DFT results

| Crystal | Symmetry | Case | Theory | Result |
|---|---|---|---|---|
| Cs2KInI6 | Fm-3m | -2.4% biaxial strain in the (001) plane | PBEsol | strain energy E$_s$ 6.032 meV per atom; average in-plane normal stress (+ tensile, − compressive) -0.880 GPa |
| Hg$_2$ZnTe$_3$ | Imm2 | +1.5% biaxial strain in the (010) plane | LDA | strain energy E$_s$ 3.431 meV per atom; average in-plane normal stress (+ tensile, − compressive) 1.194 GPa |
| Nb$_4$TaVC$_2$N$_4$ | Cm | +2% uniaxial strain along [100], other dimensions held | PET-OMat-S (machine-learned potential) | strain energy E$_s$ 7.447 meV per atom; σ (uniaxial, tension positive) 10.43 GPa |
| ordered Mg$_{0.5}$Hg$_{0.5}$S | R3m | +3% biaxial strain in the (0001) plane, other dimensions held | PBEsol | strain energy E$_s$ 17.27 meV per atom; average in-plane normal stress (+ tensile, − compressive) 3.688 GPa |
| ordered AlP$_{0.25}$As$_{0.75}$ | Pmm2 | -0.8% biaxial strain in the (001) plane | r2SCAN | strain energy E$_s$ 1.159 meV per atom; average in-plane normal stress (+ tensile, − compressive) -1.029 GPa |
| Cu2InAlO4 | Imm2 | +0.5% biaxial strain in the (100) plane | PBE | strain energy E$_s$ 0.552 meV per atom; average in-plane normal stress (+ tensile, − compressive) 1.652 GPa |
| Cd$_5$ZnSSe$_5$ | Pm | +3.6% uniaxial strain along [010], other dimensions held | Stillinger-Weber (force field) | strain energy E$_s$ 10.77 meV per atom; σ (uniaxial, tension positive) 3.579 GPa |
| antiperovskite Ca$_3$PbO | - | +1% uniaxial strain along [110] | AM05 | strain energy E$_s$ 0.777 meV per atom; σ (uniaxial, tension positive) 1.112 GPa |
| W2Mo2Se7Te | Pm | +2% biaxial strain in the (001) plane | PET-OMAD-S+D3(BJ) (machine-learned potential) | strain energy E$_s$ 10.54 meV per atom; average in-plane normal stress (+ tensile, − compressive) 4.243 GPa |
| strontium aluminum tantalate | P4/mmm | +2% biaxial strain in the (001) plane, other dimensions held | PBEsol | strain energy E$_s$ 12.75 meV per atom; average in-plane normal stress (+ tensile, − compressive) 8.442 GPa |
| bismuth oxyselenide | I4/mmm | +1.5% shear strain between [100] and [001] | PET-OMAD-S (machine-learned potential) | strain energy E$_s$ 0.148 meV per atom; shear stress component 0.175 GPa |
| Ge$_2$Si | P3m1 | +1.5% uniaxial strain along [11-20] | PBEsol | strain energy E$_s$ 2.041 meV per atom; σ (uniaxial, tension positive) 1.984 GPa |
| ordered Ge$_{0.6}$Si$_{0.4}$ | R-3m | -1.2% biaxial strain in the (0001) plane | PET-OMAD-S (machine-learned potential) | strain energy E$_s$ 3.267 meV per atom; average in-plane normal stress (+ tensile, − compressive) -2.062 GPa |
| InGa2ScN4 | P3m1 | -1% uniaxial strain along [0001] | PBEsol | strain energy E$_s$ 0.858 meV per atom; σ (uniaxial, tension positive) -2.151 GPa |
| Pb$_2$AlNbO$_6$ | P4/mmm | +1.2% biaxial strain in the (110) plane | MACE-MPA-0 (machine-learned potential) | strain energy E$_s$ 3.404 meV per atom; average in-plane normal stress (+ tensile, − compressive) 3.492 GPa |
| AlBN$_2$ | R3m | +1% uniaxial strain along [0001] | LDA | strain energy E$_s$ 1.625 meV per atom; σ (uniaxial, tension positive) 6.542 GPa |
| BaCdBiF | P4/nmm | +1% uniaxial strain along [001] | PET-MAD-S 1.6 (machine-learned potential) | strain energy E$_s$ 0.185 meV per atom; σ (uniaxial, tension positive) 0.226 GPa |
| Pd4Se3S5 | R3 | +3% biaxial strain in the (10-10) plane | PBEsol | strain energy E$_s$ 10.50 meV per atom; average in-plane normal stress (+ tensile, − compressive) 3.303 GPa |
| ordered Ge$_{0.5}$Si$_{0.5}$O$_2$ | C2 | -2.4% biaxial strain in the (001) plane | rigid-ion Morse (force field) | strain energy E$_s$ 5.601 meV per atom; average in-plane normal stress (+ tensile, − compressive) -1.732 GPa |
| rock-salt tin telluride | Fm-3m | +2% biaxial strain in the (001) plane | PET-OMat-S (machine-learned potential) | strain energy E$_s$ 8.411 meV per atom; average in-plane normal stress (+ tensile, − compressive) 1.902 GPa |
| MoW3Se8 | - | sheet, +3% biaxial strain in its plane | LDA | strain energy E$_s$ 24.75 meV per atom; average in-plane stress σ$_{2D}$ (+ tensile, − compressive) 4.167 N/m |
| cubic zinc sulfide | - | +2.4% uniaxial strain along [111] | WC | strain energy E$_s$ 4.190 meV per atom; σ (uniaxial, tension positive) 2.909 GPa |
| ordered Si$_{0.125}$Ge$_{0.875}$ | Pmm2 | +1.5% shear strain between [100] and [010] | GFN1-xTB (tight binding) | strain energy E$_s$ 0.467 meV per atom; shear stress component 0.414 GPa |
| fluorite calcium fluoride | - | +1.5% uniaxial strain along [110], other dimensions held | PBE+D3(BJ) | strain energy E$_s$ 0.833 meV per atom; σ (uniaxial, tension positive) 1.905 GPa |